As3 La4 Se1 (P2/c, #13), neutral V<sub>Se</sub> defect, 32-atom cell, from the pure elements / SOGGA (remark: doubtful: it includes the strain energy of another functional's geometry) / E<sub>form</sub> 4.8 eV